{"compound": "W3VS4Se4", "space_group": "P3m1", "system": "neutral W vacancy (Vac_W) (next to 6 Se), 36-atom simulation cell, with respect to the elemental phases", "method": "mBEEF", "remark": "doubtful: it includes the strain energy of another functional's geometry", "defect formation energy [eV]": 5.2}
{"compound": "Cs2MnSe2", "space_group": "Ibam", "system": "neutral F interstitial, 30-atom cell, from the pure elements", "method": "r²SCAN", "remark": "not the ground state", "defect formation energy [eV]": -2.8}
{"compound": "Si4Ge3Sn", "space_group": "Cmm2", "system": "neutral Si vacancy (V_Si) (next to 2 Ge and 2 Si), 32-atom simulation cell, with respect to the elemental phases", "method": "HSE", "remark": "doubtful: it includes the strain energy of another functional's geometry", "defect formation energy [eV]": 3.0}
{"compound": "Sc3Ag4Ge2", "space_group": "P31m", "system": "neutral Ag vacancy (V_Ag) (9-fold site), 27-atom simulation cell, with respect to the elemental phases", "method": "GGA-PBEsol", "defect formation energy [eV]": 0.3}
{"compound": "BaCu2Sb2Se6", "space_group": "P-1", "system": "neutral Cu vacancy (V_Cu), 33-atom simulation cell, with respect to the elemental phases", "method": "GGA-PBEsol", "defect formation energy [eV]": 0.4}
{"compound": "TlCoCl3 (thallium cobalt trichloride)", "space_group": "P63/mmc", "system": "neutral antisite Tl on the Co sublattice (Tl_Co), 30-atom simulation cell, with respect to the elemental phases", "method": "HSE", "remark": "doubtful: it includes the strain energy of another functional's geometry", "defect formation energy [eV]": 3.4}
{"compound": "Zr3AlO", "space_group": "Cmcm", "system": "neutral H interstitial (H_i), 30-atom simulation cell, with respect to the elemental phases", "method": "GAM", "remark": "doubtful: it includes the strain energy of another functional's geometry", "defect formation energy [eV]": -0.1}
{"compound": "CaCu12", "space_group": "C2/m", "system": "neutral Cu vacancy (V_Cu) (site 2 of 3), supercell of 26 atoms, under calcium-rich conditions", "method": "HSE", "remark": "doubtful: it includes the strain energy of another functional's geometry", "defect formation energy [eV]": 0.7}
{"compound": "ThCdNAs", "space_group": "R-3m", "system": "neutral As vacancy, 32-atom cell, from the pure elements", "method": "r²SCAN", "remark": "doubtful", "defect formation energy [eV]": 2.0}
{"compound": "BaLaAuTe3", "space_group": "Cmcm", "system": "neutral antisite Au on the La sublattice (Au_La), 36-atom simulation cell, with respect to the elemental phases", "method": "r2SCAN+D3(BJ)", "defect formation energy [eV]": 6.6}
{"compound": "Zr4GaC3", "space_group": "P63/mmc", "system": "neutral C vacancy (V_C) (site 1 of 2), 48-atom simulation cell, with respect to the elemental phases", "method": "SevenNet-0 (machine-learned potential)", "defect formation energy [eV]": 1.5}
{"compound": "TaPt2", "space_group": "Immm", "system": "neutral Ta vacancy (V_Ta), supercell of 27 atoms, under tantalum-rich conditions", "method": "HSE", "remark": "doubtful: it includes the strain energy of another functional's geometry", "defect formation energy [eV]": 3.9}